Simulation summary

Formula, Case, Theory, Remark, "Change in ionisation energy from the bare film (from the bulk band edge, mean of both faces) [eV]"
free-standing (010) slab of monoclinic (P21/c) HfO₂ with 6 cation layers, with 4 H2O taken up on each face per 26 Å² cell, one-shot HSE06 on r2SCAN+rVV10 orbitals and geometries, not checked against measurements; some molecules are loosely bound and turn easily; sensitive to the arrangement of H, -2.65
a free-standing (001) film of 6 cation layers cut from non-polar orthorhombic (Pbcn) Hf0.5Zr0.5O2, "indexed on a 5.0 × 5.7 × 5.2 Å cell, Hf and Zr in alternate planes, with 2 H2O taken up on each face per 28 Å² cell", one-shot HSE06 on r2SCAN+rVV10 orbitals and geometries, not checked against measurements; sensitive to the arrangement of H, -0.48
a free-standing (101) film of 8 cation layers cut from polar orthorhombic (Pca21) ZrO2, "polar axis c, with 3 NH3 taken up on each face per 37 Å² cell", one-shot HSE06 on r2SCAN+rVV10 orbitals and geometries, not checked against measurements; it may have no barrier to the lower form; sensitive to the arrangement of H; only metastable, -1.66